First-principles data

| crystal | space group | system | theory | remark | result |
|---|---|---|---|---|---|
| hexagonal NbAu2 | #191 | - | RPBE | not checked against measurements; the lattice has imaginary phonons at 295 K in one or more functionals | ρλ along the a axis at constant λ 31.1 ×10⁻¹⁶ Ω m²; c-axis ρ₀λ figure of merit in the constant-mean-free-path approximation 9.62 ×10⁻¹⁶ Ω m²; product of bulk resistivity and electron mean free path, averaged over current directions, with constant mean free path 17.8 ×10⁻¹⁶ Ω m² |
| MgAg2Zn | Fm-3m | r2SCAN structure | HSE06 | - | ρ₀λ product (constant mean free path approximation) 8.77 ×10⁻¹⁶ Ω m² |